Computed values

- Ca1 S3 Sn1 [Cmcm, orthorhombic], at the lattice parameters of SrSnS3: DFT-HSE06 calculated band gap 1.19 eV; vs experiment: Ca1 S3 Sn1 (orthorhombic, Pnma): band gap 1.72 eV (film)
- Cs1 F5 Ni1 Rb1 [Imm2, orthorhombic]: DFT-HSE06 calculated band gap 3.77 eV
- Cd1 Ni5 [P-62m, hexagonal]: PBEsol+SOC calculated band gap 0.00 eV
- N3 O3 Y5 [Pmm2, orthorhombic]: GW (G0W0 from r2SCAN) calculated band gap 3.21 eV